MACE-MPA-0 (machine-learned potential) gives a (001) slab of rutile GeO2 (7.2 Å film) a surface energy of 1.96 J/m2.
LDA gives Sn_Sb in CuAu-I-type Ga2AsSb (25% Sn) a theoretical gap between filled and empty levels of 0.000 eV.
PBE predicts that a (100) slab of D023-Ga3Zr (6.0 Å film) has a density of states within about 0.2 eV of the Fermi level of 0.522 states/eV per atom.
PBEsol gives Pd_Sc^0 in L12 Pd3Sc in Pm-3m (32-atom cell) (remark: doubtful) a density of states within about 0.4 eV of the Fermi level of 0.705 states/eV per atom.
r2SCAN gives Zn_Ga (3-fold site) in Al3Ga3N3As2P in P31m (1 in 9) a density of states within about 0.4 eV of the Fermi level of 0.123 states/eV per atom.
PBE gives a neutral Ti vacancy in TiNb3Al2C2 in P3m1 (32-atom cell) a mean outward shift of the defect site's first shell of neighbours of 0.075 Å and a largest shift of a host atom of 0.076 Å.
LDA gives Si5Ge11 in Pm an energy of formation of 0.02 eV/atom.
PBEsol+D3(BJ) predicts that a (11-20) slab of Zn2SeTe in P3m1 (6.3 Å film) has an ionization energy of 5.69 eV.
PBEsol predicts that a (100) slab of W3Ti in C2/m (4.5 Å film) has a theoretical band gap of 0.00 eV.
PBEsol predicts that Te substituting for As (next to 2 Ga and 2 In) in InGa3PAs3 in Pm (1 in 12) has a lattice constant a of 5.741 Å, a lattice constant b of 4.067 Å, a lattice constant c of 8.157 Å, a mean distance from the doped site to its 4 nearest neighbours of 2.764 Å and a change in volume per atom of 2.359 %.
PBEsol gives a (100) slab of BiLiSeTe in Pmn21 (4.4 Å film) an ionization energy of 4.88 eV.
HSE06@PBE gives the (0001) surface of α-quartz SiO2 in P3221 (5.5 Å film) an ionization energy of 9.67 eV. In the lab, SiO2 (amorphous) shows an ionisation energy of 9.4 eV.
r2SCAN predicts that a sheet of Si3H (with Cl for the outermost H) has an electron affinity of 4.75 eV.
SCAN gives GeSiO4 in C2 (remark: doubtful: it includes the strain energy of another functional's geometry) an energy of formation of -2.38 eV/atom.
PBEsol predicts that Zn_Mg^0 (site 1 of 2) in Zn3Mg2O5 in Cm (30-atom cell) has a theoretical widest gap near the Fermi level of 1.356 eV and a theoretical gap between filled and empty levels of 1.356 eV. Experiment gives Zn0.6Mg0.4O (alloy, wurtzite, P63mc) an optical gap of 4.35 eV (film, 298 K, approximate, excitonic absorption edge, barrier layers, optical transmittance).
PET-OMAD-S (machine-learned potential) predicts that HfZr3Se4S4 in C2 has a volume of 23.8 Å³/atom.
r2SCAN predicts that a neutral Mg vacancy (site 2 of 2) in Mg2CdZn2O5 in Cm (30-atom cell) has a mean outward shift of the defect site's first shell of neighbours of 0.222 Å and a largest shift of a host atom of 0.259 Å.
r2SCAN gives Al3Ga2InAs2P4 in P1 a hole mass (harmonic mean over directions) of 0.256 m_e.
PBEsol predicts that a (110) slab of zincblende CdS in F-43m (12.4 Å film) has a surface energy of 0.42 J/m2.
MACE-MPA-0 (machine-learned potential) predicts that a (010) slab of M'-TaLuO4 (16.2 Å film) has a surface energy of 0.80 J/m2.
SCAN predicts that P-AuBr (remark: doubtful) has a hole mass (harmonic mean over directions) of 0.575 m_e.
PBE+D3(BJ) predicts that a sheet of Bi4SSe3Te2 in C2/m (1 layer) has an energy of formation of -0.28 eV/atom.
PBE predicts that a neutral Mo-on-Ta antisite (next to 6 N) in Mo2Ta2CN3 in P3m1 (32-atom cell) has a density of states within about 0.4 eV of the Fermi level of 0.319 states/eV per atom.
PBEsol gives BaSeS3 in P21/m (remark: without LO-TO splitting) a top optical phonon of 381 cm-1.
PBE gives a (010) slab of Sn8CuAu in C222 (6.1 Å film) a work function of 3.71 eV.
PBE+D3 gives a (11-20) slab of GaInNAs in P3m1 (7.4 Å film) an ionization energy of 4.71 eV.
PBE predicts that a neutral Ga interstitial in In5GaP6 in P3m1 (36-atom cell) (remark: doubtful) has a net spin moment of the cell of 0.333 μB and a largest spin moment on one atom of 0.017 μB.
PBE gives In5AlN4As2 in Cm a density of 5.996 g/cm³, a mean distance to the nearest neighbour of 2.187 Å, a lattice constant a of 14.07 Å, a lattice constant b of 3.655 Å, a lattice constant c of 9.049 Å and a β of the conventional cell of 106.2 °.
r2SCAN predicts that NiPd2Pt in R3m (remark: doubtful) has a net moment of 0.41 μB/atom.
LDA predicts that AlScGa2In4N8 in C2 (remark: doubtful: it includes the strain energy of another functional's geometry) has an energy of mixing from In2GaAlN4 and In2GaScN4 in the I-4 structure of 9.207 meV/atom.
SevenNet-l3i5 (machine-learned potential) gives SnMnO3 in R32 (remark: not the ground state) a shear modulus (Hill average) of 47.84 GPa, a Young's modulus (Hill average) of 129.1 GPa, an elastic constant C11 of 217.9 GPa, an elastic constant C12 of 127.9 GPa, an elastic constant C13 of 97.14 GPa and an elastic constant C33 of 209.3 GPa.
WC predicts that Bi3Ga2In in P3m1 (remark: doubtful: it includes the strain energy of another functional's geometry) has an energy of formation of 0.06 eV/atom.